- amorphous In-Ga-Zn oxide (In:Ga:Zn = 5:1:6), Zn atom (neighbours O at 1.90, 1.93 and 1.96 Å; nearest metal Zn at 2.97 Å; 1.92 Å from the defect) with the most spin in its sphere at an O vacancy (charge +1; the missing O was bonded to 4 Zn; nearest metals Zn at 1.8 Å, Zn at 1.8 Å, Zn at 1.9 Å, Zn at 2.1 Å and Ga at 3.4 Å): r2SCAN (remark: not checked against measurements; a learned potential made the glass; it may ionize in a larger cell; the isotropic part lacks core polarization; this form is never the stable one in HSE06) isotropic ⁶⁷Zn hyperfine coupling constant 145 MHz, principal value of A(⁶⁷Zn) with the smallest magnitude 135 MHz, zinc-67 principal hyperfine parameter A of intermediate magnitude 139 MHz, ⁶⁷Zn HFC tensor principal value of greatest magnitude 160 MHz
- amorphous InGaZnO4 quenched at 270 K/ps, Zn atom (neighbours O at 1.96, 1.99, 2.01 and 2.03 Å; H at 1.79 Å; nearest metal Ga at 3.06 Å; 1.79 Å from the defect) at interstitial H (charge 0; as H on metal; nearest metals Zn at 1.8 Å, Ga at 2.3 Å, Zn at 2.4 Å, Ga at 2.5 Å and Ga at 3.3 Å): r2SCAN (remark: a learned potential made the glass; the structure isn't a minimum in HSE06; the isotropic part lacks core polarization; this form is never the stable one in HSE06) isotropic ⁶⁷Zn hyperfine coupling constant -12.2 MHz, principal value of A(⁶⁷Zn) with the smallest magnitude 5.1 MHz, zinc-67 principal hyperfine parameter A of intermediate magnitude -19.3 MHz, ⁶⁷Zn HFC tensor principal value of greatest magnitude -22.4 MHz
- amorphous In-Ga-Zn oxide (In:Ga:Zn = 1:1:2), Zn atom (neighbours O at 1.82, 1.91 and 2.13 Å; nearest metal Ga at 2.73 Å; 1.85 Å from the defect) at an O vacancy (charge +1; the missing O was bonded to 1 In and 3 Zn; nearest metals Zn at 1.9 Å, In at 1.9 Å, Zn at 2.3 Å, Zn at 2.5 Å and Zn at 3.5 Å): HSE06 on r2SCAN geometries (remark: not checked against measurements; a learned potential made the glass; the isotropic part lacks core polarization; this form is never the stable one in HSE06) isotropic ⁶⁷Zn hyperfine coupling constant 71.1 MHz, principal value of A(⁶⁷Zn) with the smallest magnitude 59.0 MHz, zinc-67 principal hyperfine parameter A of intermediate magnitude 66.3 MHz, ⁶⁷Zn HFC tensor principal value of greatest magnitude 87.9 MHz
- amorphous oxide with a metal composition of In:Ga:Zn = 1:3:6, Zn atom (neighbours O at 1.85, 1.90 and 1.99 Å; nearest metal Zn at 2.95 Å; 2.43 Å from the defect) at an O vacancy (charge +1; the missing O was bonded to 1 In, 1 Ga and 1 Zn; nearest metals In at 2.1 Å, Ga at 2.2 Å, Zn at 2.4 Å, Zn at 3.2 Å and Ga at 3.2 Å): LAK on r2SCAN geometries (remark: not checked against measurements; a learned potential made the glass; it may ionize in a larger cell; the isotropic part lacks core polarization; this form is never the stable one in HSE06) isotropic ⁶⁷Zn hyperfine coupling constant 7.0 MHz, principal value of A(⁶⁷Zn) with the smallest magnitude 3.9 MHz, zinc-67 principal hyperfine parameter A of intermediate magnitude 6.0 MHz, ⁶⁷Zn HFC tensor principal value of greatest magnitude 11.2 MHz
- Ga-Zn-O in the amorphous phase (Ga:Zn at. ratio 1:2), Zn atom (neighbours O at 1.96, 1.96, 2.02 and 2.06 Å; nearest metal Zn at 2.79 Å; 4.03 Å from the defect) at an O vacancy (charge +1; the missing O was bonded to 2 Ga and 1 Zn; nearest metals Zn at 1.8 Å, Ga at 1.9 Å, Ga at 2.3 Å, Zn at 2.8 Å and Ga at 3.4 Å): r2SCAN (remark: not checked against measurements; a learned potential made the glass; it may ionize in a larger cell; the isotropic part lacks core polarization; this form is never the stable one in HSE06) isotropic ⁶⁷Zn hyperfine coupling constant 21.5 MHz, principal value of A(⁶⁷Zn) with the smallest magnitude 20.2 MHz, zinc-67 principal hyperfine parameter A of intermediate magnitude 21.2 MHz, ⁶⁷Zn HFC tensor principal value of greatest magnitude 22.9 MHz
- Ga-Zn-O in the amorphous phase (Ga:Zn at. ratio 1:5), Zn atom (neighbours O at 1.85, 2.02 and 2.07 Å; H at 1.67 Å; nearest metal Ga at 2.75 Å; 1.67 Å from the defect) at interstitial H (charge 0; as H on metal; nearest metals Zn at 1.7 Å, Zn at 1.8 Å, Zn at 3.1 Å, Zn at 3.3 Å and Ga at 3.3 Å): r2SCAN (remark: a learned potential made the glass; the structure isn't a minimum in HSE06; the isotropic part lacks core polarization; this form is never the stable one in HSE06) isotropic ⁶⁷Zn hyperfine coupling constant 5.5 MHz, principal value of A(⁶⁷Zn) with the smallest magnitude 3.0 MHz, zinc-67 principal hyperfine parameter A of intermediate magnitude -4.3 MHz, ⁶⁷Zn HFC tensor principal value of greatest magnitude 17.8 MHz
- Ga-Zn-O in the amorphous phase (Ga:Zn at. ratio 1:1), Zn atom (neighbours O at 1.88, 1.97 and 2.01 Å; nearest metal Zn at 2.81 Å; 1.7 Å from the defect) at an O vacancy (charge +1; the missing O was bonded to 1 Ga and 3 Zn; nearest metals Zn at 1.6 Å, Zn at 1.7 Å, Zn at 2.4 Å, Ga at 3.1 Å and Ga at 3.3 Å): HSE06 on r2SCAN geometries (remark: not checked against measurements; a learned potential made the glass; the isotropic part lacks core polarization; this form is never the stable one in HSE06) isotropic ⁶⁷Zn hyperfine coupling constant 284 MHz, principal value of A(⁶⁷Zn) with the smallest magnitude 271 MHz, zinc-67 principal hyperfine parameter A of intermediate magnitude 273 MHz, ⁶⁷Zn HFC tensor principal value of greatest magnitude 307 MHz
- amorphous In-Ga-Zn oxide (In:Ga:Zn = 3:1:2), Zn atom (neighbours O at 1.97, 1.99, 2.00 and 2.25 Å; H at 1.75 Å; nearest metal Zn at 2.89 Å; 1.75 Å from the defect) at interstitial H (charge 0; as H on metal; nearest metals Zn at 1.7 Å, Zn at 1.9 Å, In at 2.7 Å, Ga at 3.1 Å and In at 3.3 Å): r2SCAN (remark: a learned potential made the glass; the structure isn't a minimum in HSE06; the isotropic part lacks core polarization; this form is never the stable one in HSE06) isotropic ⁶⁷Zn hyperfine coupling constant -16.4 MHz, principal value of A(⁶⁷Zn) with the smallest magnitude -1.5 MHz, zinc-67 principal hyperfine parameter A of intermediate magnitude -18.6 MHz, ⁶⁷Zn HFC tensor principal value of greatest magnitude -29.1 MHz
- amorphous In-Ga-Zn oxide (In:Ga:Zn = 1:3:2), Zn atom (neighbours O at 1.97, 1.97, 2.01 and 2.10 Å; nearest metal Ga at 3.11 Å; 3.7 Å from the defect) at an O vacancy holding one H (charge 0; as H on metal; the missing O was bonded to 2 Ga and 1 Zn; nearest metals Zn at 1.4 Å, Ga at 1.9 Å, Ga at 2.3 Å, Zn at 3.1 Å and Zn at 3.7 Å): HSE06 on r2SCAN geometries (remark: not checked against measurements; a learned potential made the glass; the isotropic part lacks core polarization; this form is never the stable one in HSE06) isotropic ⁶⁷Zn hyperfine coupling constant 11.4 MHz, principal value of A(⁶⁷Zn) with the smallest magnitude 10.5 MHz, zinc-67 principal hyperfine parameter A of intermediate magnitude 10.6 MHz, ⁶⁷Zn HFC tensor principal value of greatest magnitude 13.0 MHz
- amorphous oxide with a metal composition of In:Ga:Zn = 1:1:4, Zn atom (neighbours O at 1.94, 1.98 and 2.00 Å; nearest metal Ga at 2.80 Å; 1.84 Å from the defect) at an O vacancy (charge +1; the missing O was bonded to 1 Ga and 2 Zn; nearest metals Zn at 1.8 Å, Ga at 1.9 Å, Zn at 2.3 Å, Zn at 3.5 Å and Zn at 3.6 Å): HSE06 on r2SCAN geometries (remark: not checked against measurements; a learned potential made the glass; the isotropic part lacks core polarization; this form is never the stable one in HSE06) isotropic ⁶⁷Zn hyperfine coupling constant 180 MHz, principal value of A(⁶⁷Zn) with the smallest magnitude 171 MHz, zinc-67 principal hyperfine parameter A of intermediate magnitude 172 MHz, ⁶⁷Zn HFC tensor principal value of greatest magnitude 198 MHz
- In-Zn-O in the amorphous phase (In:Zn at. ratio 1:3), Zn atom (neighbours O at 1.89, 1.94, 2.00 and 2.05 Å; nearest metal Zn at 2.86 Å; 2.51 Å from the defect) at interstitial H (charge 0; as H on metal; nearest metals Zn at 1.7 Å, Zn at 1.8 Å, Zn at 2.5 Å, Zn at 2.8 Å and Zn at 2.8 Å): HSE06 on r2SCAN geometries (remark: a learned potential made the glass; the structure isn't a minimum in HSE06; the isotropic part lacks core polarization; this form is never the stable one in HSE06) isotropic ⁶⁷Zn hyperfine coupling constant -8.0 MHz, principal value of A(⁶⁷Zn) with the smallest magnitude -7.2 MHz, zinc-67 principal hyperfine parameter A of intermediate magnitude -7.5 MHz, ⁶⁷Zn HFC tensor principal value of greatest magnitude -9.4 MHz
- amorphous oxide with a metal composition of In:Ga:Zn = 2:1:3, Zn atom (neighbours O at 1.94, 1.95, 1.97 and 2.06 Å; nearest metal In at 3.06 Å; 2.56 Å from the defect) at an O vacancy holding one H (charge 0; as H on metal; the missing O was bonded to 2 In, 1 Ga and 1 Zn; nearest metals In at 1.7 Å, In at 1.8 Å, Ga at 2.5 Å, Zn at 2.6 Å and Zn at 3.2 Å): LAK on r2SCAN geometries (remark: not checked against measurements; a learned potential made the glass; the isotropic part lacks core polarization; this form is never the stable one in HSE06) isotropic ⁶⁷Zn hyperfine coupling constant -9.2 MHz, principal value of A(⁶⁷Zn) with the smallest magnitude -7.9 MHz, zinc-67 principal hyperfine parameter A of intermediate magnitude -9.8 MHz, ⁶⁷Zn HFC tensor principal value of greatest magnitude -9.9 MHz
- amorphous oxide with a metal composition of In:Ga:Zn = 1:2:1, Zn atom (neighbours O at 1.92, 2.02, 2.05 and 2.43 Å; H at 1.70 Å; nearest metal Ga at 3.13 Å; 1.7 Å from the defect) at interstitial H (charge 0; as H on metal; nearest metals Zn at 1.7 Å, Ga at 2.5 Å, Ga at 2.8 Å, Ga at 2.9 Å and In at 2.9 Å): r2SCAN (remark: a learned potential made the glass; the isotropic part lacks core polarization; this form is never the stable one in HSE06) isotropic ⁶⁷Zn hyperfine coupling constant 22.0 MHz, principal value of A(⁶⁷Zn) with the smallest magnitude 9.4 MHz, zinc-67 principal hyperfine parameter A of intermediate magnitude 10.0 MHz, ⁶⁷Zn HFC tensor principal value of greatest magnitude 46.7 MHz